trigonal CuAl2 in P-3m1, Sn incorporated on the Al sublattice (Sn_Al), 1 of 18 replaced
functional: DFT-PBEsol
electronic DOS in a window of about ±0.4 eV centered on the Fermi energy: 0.263 states/eV per atom